Calculated properties

We ran DFT-r2SCAN on defect chalcopyrite CdIn2Te4 and found that its low-frequency dielectric constant is 11.3.
We ran r2SCAN+rVV10 on La3InTe6 (P-1, triclinic) and found that its low-frequency dielectric constant is 18.4.
When SrZnO2 (Pnma) is calculated with DFT-r2SCAN, the low-frequency dielectric constant is 13.0.
We ran r2SCAN0 on BaSr2O3 (P-3m1) and found that its low-frequency dielectric constant is 21.3.
When Cd2SnGeP4 (I-4, tetragonal) is calculated with HSEsol, the low-frequency dielectric constant is 12.2.
When LiMgBN2 (I-4m2, tetragonal) is calculated with r2SCANh, the low-frequency dielectric constant is 5.2.
When Ca3Si9B36C (R3m, rhombohedral) is calculated with DFT-r2SCAN, the low-frequency dielectric constant is 10.7.
When Ag2HgGeS4 (Pc, monoclinic) is calculated with DFT-r2SCAN, the low-frequency dielectric constant is 12.8.
We ran DFT-r2SCAN on CaFe2O4-type MgAl2O4 and found that its low-frequency dielectric constant is 14.5. In the lab, MgAl2O4 (spinel, Fd-3m) shows a static permittivity of 8.3 (ceramic, at 9.3 GHz).
When wurtzite-stannite Cu2ZnSnS4 is calculated with DFT-HSE06, the low-frequency dielectric constant is 8.9.
When Ag2S3 (Fdd2, orthorhombic) is calculated with HSEsol, the low-frequency dielectric constant is 7.4.
We ran DFT-r2SCAN on MgZn4O5 (P3m1, trigonal) and found that its low-frequency dielectric constant is 8.3.
When Gd4Mo4O11 (Pbam, orthorhombic) is calculated with r2SCAN+U, with PBEsol+U's ε∞, the low-frequency dielectric constant is 15.7.
When SrW2O6 (C2/m, monoclinic) is calculated with DFT-HSE06, the low-frequency dielectric constant is 12.6.
We ran r2SCAN+rVV10 on Ga4TeSe3 (Cm, monoclinic) and found that its low-frequency dielectric constant is 9.3.
We ran DFT-r2SCAN on GaGeO3 (P-31m, trigonal) and found that its low-frequency dielectric constant is 9.2.
We ran PBE0 on HfO2 (Pca21, orthorhombic) and found that its low-frequency dielectric constant is 20.5. Experiment gives HfO2 (orthorhombic ferroelectric, Pca21) a static permittivity of 30 (approximate value, polycrystalline film).
We ran DFT-r2SCAN on NaNO2 (Imm2) and found that its low-frequency dielectric constant is 4.5. As measured, NaNO2 (Imm2) has a static permittivity of 8 (298 K, at 1 kHz).
When RbScO2 (P63/mmc, hexagonal) is calculated with r2SCANh, the low-frequency dielectric constant is 15.5.
We ran HSEsol on BaZnO2 (P3121, trigonal) and found that its low-frequency dielectric constant is 13.1.
We ran r2SCAN+U, with HSE06's ε∞ on Mn3Ta2O8 (I41/a) and found that its low-frequency dielectric constant is 65.5.
When orthorhombic LiGaS2 is calculated with DFT-r2SCAN, the low-frequency dielectric constant is 7.3.
When Cs6PbF8 (R-3, rhombohedral) is calculated with PBE0, the low-frequency dielectric constant is 12.3.
We ran r2SCANh on NaN3 (R-3m, rhombohedral) and found that its low-frequency dielectric constant is 4.6. As measured, it has a static permittivity of 6.4.